Calculations on SnBeS2 in Cm with PBE+D3(BJ) (remark: without LO-TO splitting) yield a highest-frequency Γ mode without LO–TO splitting of 562 1/cm.
With DFT (PBE), we obtain for CoCuAl2 in P4/mmm (4 GPa) (remark: without LO-TO splitting) a highest-frequency Γ mode without LO–TO splitting of 374 1/cm.
Calculations on Ta2WC3 in P-3m1 with PET-OMat-S (machine-learned potential) (remark: without LO-TO splitting) yield a highest-frequency Γ mode without LO–TO splitting of 640 1/cm.
Calculations on Ge2C in P-3m1 with PET-OMAD-S (machine-learned potential) (remark: without LO-TO splitting) yield a highest-frequency Γ mode without LO–TO splitting of 655 1/cm.
With PBE+D3(BJ), we obtain for LiHgP in F-43m (+1% biaxial strain in the (111) plane) (remark: doubtful: the k-mesh, or the interpolation on it, may be too coarse; without LO-TO splitting) a highest-frequency Γ mode without LO–TO splitting of 268 1/cm.
With r2SCAN meta-GGA, we obtain for cubic Laves phase SrIr2 (remark: without LO-TO splitting) a highest-frequency Γ mode without LO–TO splitting of 188 1/cm.
Calculations on Cd2SnSe3 in P-3m1 with DFT (PBE) (remark: without LO-TO splitting) yield a highest-frequency Γ mode without LO–TO splitting of 155 1/cm.
Calculations on Ga6N3AsP2 in P31m with PET-OMat-S (machine-learned potential) (remark: without LO-TO splitting) yield a highest-frequency Γ mode without LO–TO splitting of 541 1/cm.